Calculated properties

At the r2SCAN meta-GGA level, the zirconium gold antimonide Zr5AuSb3 (P63/mcm, hexagonal) shows a density of states at the Fermi level of 0.40 per eV per atom.

At the r2SCAN meta-GGA level, NaZn3(CO3)4 (R32, rhombohedral) shows an intraband plasma frequency of 1.29 eV, a square root of the mean-square Fermi velocity of 1.56 ×10⁵ m/s, a ρλ of 48.0 ×10⁻¹⁶ Ω m², a minimum unscreened plasma frequency of 0.78 eV, a largest principal plasma frequency of 1.47 eV and a figure of merit ρλ along the optimal transport axis of 37.6 ×10⁻¹⁶ Ω m².

According to r2SCAN meta-GGA, ordered ScSe0.75S0.25 (Cmmm, orthorhombic) has a visible transmittance T_vis at a film thickness of 10 nm of 65 %, a hyperbolic window width of 0.00 eV and a mean ε2 over 800–2500 nm (interband only, no Drude term) of 23.

According to r2SCAN meta-GGA, the lanthanum nickel platinum germanide La2NiPt3Ge4 (P-4m2, tetragonal) has a theoretical band gap of 0.00 eV.

According to r²SCAN+rVV10, C2H6N2O (P212121) has a closest H–N contact distance of 1.01 Å, a closest C–H contact distance of 1.09 Å and a closest C–O contact distance of 1.26 Å.

At the r2SCAN meta-GGA level, PrAsS (Pnma, orthorhombic) shows a mean Bader charge on praseodymium atoms of 1.86 e, a mean Bader charge on arsenic atoms of -0.54 e and a mean Bader charge on sulfur atoms of -1.32 e.

At the r²SCAN+U level, Mn3V(PO4)6 (R3, rhombohedral) shows a number of 3d electrons per manganese atom in filled states of 4.7, a band center ε_3d − EF of occupied Mn states of -4.20 eV, a number of 3d electrons per vanadium atom in filled states of 2.8, a band center ε_3d − EF of occupied V states of -4.28 eV, a number of 3p electrons per phosphorus atom in filled states of 1.0 and a band center ε_3p − EF of occupied P states of -5.14 eV.

At the r2SCAN meta-GGA level, Pd3Au2Zn intermetallic (Cmmm, orthorhombic) shows a CIE L* of 82, a redness (a*) of 0.00, a color parameter b* of 5 and a CIE 1976 a,b chroma of 5.